Q: What does Boltzmann equation in PET-MAD, on a structure that the potential relaxed and DFT didn't give for Be2SiO4 (R-3) (temperature: 300)?
A: The MLIP-BTE fraction of phonon thermal conductivity arising from intermode tunneling at 300 K is 1.40 %, the relative weight of the four-phonon channel in the scattering of phonons that carry heat, from MLIP-based Boltzmann transport at 300 K is 3.0 %, the Λ at κ_cum/κ_L = 0.5 (MLP-based phonon BTE, 300 K) is 177.6 nm, the κ_ph(300 K) along a from Boltzmann transport with a machine-learned force field is 49.70 W/m·K, the MLIP-BTE κ_l ∥ b at 300 K is 49.70 W/m·K and the c-axis phonon thermal conductivity κ_ph at T = 300 K (Boltzmann transport equation, MLFF) is 79.62 W/m·K.

Task: estimate the Boltzmann equation in PET-MAD, on a structure that the potential relaxed and DFT didn't result for PtSiS (R3m, rhombohedral) (temperature: 300).
Answer: MLIP-BTE fraction of phonon thermal conductivity arising from intermode tunneling at 300 K 0.22 %, relative weight of the four-phonon channel in the scattering of phonons that carry heat, from MLIP-based Boltzmann transport at 300 K 8.2 %, Λ at κ_cum/κ_L = 0.5 (MLP-based phonon BTE, 300 K) 156.7 nm, κ_ph(300 K) along a from Boltzmann transport with a machine-learned force field 46.04 W/m·K, MLIP-BTE κ_l ∥ b at 300 K 46.04 W/m·K and c-axis phonon thermal conductivity κ_ph at T = 300 K (Boltzmann transport equation, MLFF) 19.61 W/m·K

Q: What does Boltzmann equation in PET-MAD, on a structure that the potential relaxed and DFT didn't give for TiSn2O6 (P4_2/mnm, tetragonal) (temperature: 300)?
A: The MLIP-BTE fraction of phonon thermal conductivity arising from intermode tunneling at 300 K is 2.00 %, the relative weight of the four-phonon channel in the scattering of phonons that carry heat, from MLIP-based Boltzmann transport at 300 K is 4.0 %, the Λ at κ_cum/κ_L = 0.5 (MLP-based phonon BTE, 300 K) is 55.1 nm, the κ_ph(300 K) along a from Boltzmann transport with a machine-learned force field is 18.52 W/m·K, the MLIP-BTE κ_l ∥ b at 300 K is 18.52 W/m·K and the c-axis phonon thermal conductivity κ_ph at T = 300 K (Boltzmann transport equation, MLFF) is 20.34 W/m·K.

Q: What does Boltzmann equation in PET-MAD, on a structure that the potential relaxed and DFT didn't give for BaCd2Sb2 (P-3m1, trigonal) (temperature: 300)?
A: The MLIP-BTE fraction of phonon thermal conductivity arising from intermode tunneling at 300 K is 3.87 %, the relative weight of the four-phonon channel in the scattering of phonons that carry heat, from MLIP-based Boltzmann transport at 300 K is 10.0 %, the Λ at κ_cum/κ_L = 0.5 (MLP-based phonon BTE, 300 K) is 34.6 nm, the κ_ph(300 K) along a from Boltzmann transport with a machine-learned force field is 2.55 W/m·K, the MLIP-BTE κ_l ∥ b at 300 K is 2.55 W/m·K and the c-axis phonon thermal conductivity κ_ph at T = 300 K (Boltzmann transport equation, MLFF) is 1.61 W/m·K.